First-principles data

Within DFT (r2SCAN), trigonal Pr2H2SeS in P-3m1, no. 164 is found to have an electron mass (in the ab plane) of 0.34 m_e and an electron mass (along c) of 0.55 m_e.